Simulation summary

## Cu2SiSe4 (space group I-42m), +1.6% biaxial strain in the (110) plane
r2SCAN results
ε⊥ (normal to the (110) plane): -1.713 %

## Mn-Ni-In compound Mn2NiIn3 (space group P4/mmm), +1% biaxial strain in the (110) plane
PBEsol results
ε⊥ (normal to the (110) plane): -0.796 %